DFT results

crystal & functional & work function [eV] \\
\hline
rutile niobium(IV) oxide(101) surface & r2SCAN & 3.91 \\